First-principles data

* clean cation-polar (A) GaAs(111)-2×2 surface, neutral Bi atom on As's site, 1.66 nm² supercell: r²SCAN+rVV10 Bader charge of the Bi atom (in the second atomic layer (a fourfold site)) -0.39 e, Bader charge of the Bi atom (in the second atomic layer (a threefold site)) -0.03 e, bismuth Bader charge, fourth atomic layer -0.38 e, QTAIM charge of the Bi atom in the sixth atomic layer -0.36 e